At the MACE-MPA-0 (machine-learned potential) level, La2Mn2CGe2 (space group C2/m) shows a lowest q = 0 optical phonon frequency ν_opt (minus sign if imaginary) of 71.28 cm⁻¹.